DFT (PBEsol) gives a neutral H interstitial in Mg3MoO6 [R-3] (40-atom cell) a net spin magnetic moment per cell of 1 μB.
DFT (LDA) gives a gold dopant on a silicon site (site 2 of 2) in orthorhombic silica (SiO2) [P212121] (1 out of 16) a net spin magnetic moment per cell of 1 μB and a highest spin moment of any atom of 0.264 μB.
rVV10 gives a germanium dopant on a tungsten site in 2H-tungsten diselenide [P63/mmc] (1 out of 18) (remark: doubtful: the moment doesn't fit the electron count, so bands are partly filled on this k-mesh) a net spin magnetic moment per cell of 1 μB and a highest spin moment of any atom of 0.108 μB.
hybrid DFT (HSE06) predicts that Ge substituting for Co in CuCoGaO4 [Imma] (1 in 4) (remark: not the ground state) has a net spin magnetic moment per cell of 15 μB and a highest spin moment of any atom of 3.017 μB.
DFT (PBEsol) predicts that a calcium dopant on a magnesium site in cubic CeMgNi4 [F-43m] (1 out of 8) (remark: doubtful: the moment doesn't fit the electron count, so bands are partly filled on this k-mesh) has a net spin magnetic moment per cell of 1.069 μB and a highest spin moment of any atom of 0.054 μB.
DFT (r2SCAN) predicts that Ga substituting for Sn in SrIn2SnO6 [R3] (1 in 4) has a net spin magnetic moment per cell of 1 μB and a highest spin moment of any atom of 0.225 μB.
DFT (r2SCAN) gives a rhenium dopant on a cadmium site in cadmium telluride (CdTe) (1 out of 16) (remark: doubtful) a net spin magnetic moment per cell of 0.749 μB and a highest spin moment of any atom of 0.507 μB.
HLE17 predicts that a germanium dopant on a silicon site (5-fold site) in tetragonal CaFe4Si4Zr [P4/mmm] (1 out of 16) (remark: doubtful) has a net spin magnetic moment per cell of 29.59 μB.
DFT (LDA) gives a neutral In vacancy (site 2 of 5) in In5Ga2As7 [R3m] (42-atom cell) (remark: doubtful: the moment doesn't fit the electron count, so bands are partly filled on this k-mesh) a net spin magnetic moment per cell of 0.675 μB and a highest spin moment of any atom of 0.169 μB.
DFT (PBEsol) predicts that a tellurium dopant on a chlorine site (site 1 of 2) in rhombohedral Cl6KNa2Y [R3] (1 out of 18) has a net spin magnetic moment per cell of 1 μB and a highest spin moment of any atom of 0.612 μB.
DFT (PBEsol) gives a lead dopant on a copper site in orthorhombic copper zinc silicon sulfide (1 out of 8) (remark: doubtful) a net spin magnetic moment per cell of 0.226 μB and a highest spin moment of any atom of 0.030 μB.
DFT (PBEsol) gives Mn substituting for Te in TeO3 [R-3c] (6.25% Mn) a net spin magnetic moment per cell of 1 μB and a highest spin moment of any atom of 1.102 μB.
rVV10 predicts that a neutral H interstitial in HfGeO4 [I41/amd] (36-atom cell) has a net spin magnetic moment per cell of 1.001 μB and a highest spin moment of any atom of 0.270 μB.
optB86b-vdW+U gives a neutral chromium vacancy in trigonal chromium selenide bromide (CrSeBr) [P3m1] (calculated in a cell of 27 atoms) (remark: doubtful: the moment doesn't fit the electron count, so bands are partly filled on this k-mesh) a net spin magnetic moment per cell of 21.37 μB and a highest spin moment of any atom of 3.405 μB.
r2SCAN+D3(BJ)-ATM predicts that a neutral copper interstitial in tetragonal Cu2O8Sr5 [I4/mmm] (calculated in a cell of 45 atoms) has a net spin magnetic moment per cell of 1 μB and a highest spin moment of any atom of 0.482 μB.
DFT (PBEsol) gives a neutral scandium vacancy (site 2 of 2) in orthorhombic MgN4Sc2Sn [Pmm2] (calculated in a cell of 32 atoms) (remark: doubtful: the moment doesn't fit the electron count, so bands are partly filled on this k-mesh) a net spin magnetic moment per cell of 2.599 μB and a highest spin moment of any atom of 0.465 μB.
DFT (PBEsol) gives a neutral P interstitial in Na3Ba3PBi2 [P31m] (27-atom cell) (remark: doubtful) a net spin magnetic moment per cell of 0.204 μB and a highest spin moment of any atom of 0.027 μB.
DFT (r2SCAN) gives a lead dopant on an indium site (site 2 of 6) in rhombohedral ordered In0.75Ga0.25P [R3m] (1 out of 18) (remark: doubtful) a net spin magnetic moment per cell of 0.262 μB and a highest spin moment of any atom of 0.042 μB.
DFT (r2SCAN) predicts that Fe substituting for Ga (site 1 of 2) in InGaP2 [P1] (1 in 8) has a net spin magnetic moment per cell of 5.001 μB and a highest spin moment of any atom of 3.575 μB.
DFT (PBEsol) gives Hf substituting for V in B-V2O5 [C2/c] (25% Hf) a net spin magnetic moment per cell of 1 μB and a highest spin moment of any atom of 0.413 μB.
r2SCAN+rVV10 predicts that a neutral fluorine vacancy (site 2 of 3) in monoclinic F5Li2MoO [Cm] (calculated in a cell of 27 atoms) has a net spin magnetic moment per cell of 4 μB.
DFT (PBEsol) predicts that a neutral copper antisite on the iron site in tetragonal CuFe2Hf3 [P4/mmm] (calculated in a cell of 24 atoms) (remark: doubtful) has a net spin magnetic moment per cell of 0.394 μB.
OFR2 predicts that a silver dopant on a platinum site (site 3 of 5) in tetragonal CuNi3Pt12 [P4/mmm] (8.33% Ag doping) (remark: doubtful) has a net spin magnetic moment per cell of 3.762 μB.
DFT (r2SCAN) gives a vanadium dopant on a zirconium site in cubic magnesium hexafluorozirconate (1 out of 4) a net spin magnetic moment per cell of 1 μB and a highest spin moment of any atom of 0.887 μB.